Calculated properties

Sn4Hg6Na3F23 in P1, triclinic
functional: r²SCAN with independent particles and HSE06's gap
independent-particle electronic dielectric constant: 3.03
spread of the absorption onset energy E_onset between polarisations: 0.02 eV
theoretical maximum solar cell efficiency for a film 500 nm thick: 0.8 %
abs. coeff. (589 nm): 0.00 per μm

Na2InSn in Pmmm
functional: r²SCAN+rVV10
transparency bandwidth above the lowest plasmon energy: 0.00 eV
width of the hyperbolic energy window: 0.77 eV
CIELAB chroma C*ab: 7
color coordinate L*: 85
a* value: 1
b* color value (+ yellow, − blue): -7

rubidium magnesium trichloride (RbMgCl3) in P6_3/mmc, hexagonal
functional: r²SCAN+rVV10
total magnetic moment per atom: 0.00 Bohr magnetons per atom

Os3NaO9 in P-3m1, trigonal
functional: r²SCAN
ΔEf: -1.19 eV/atom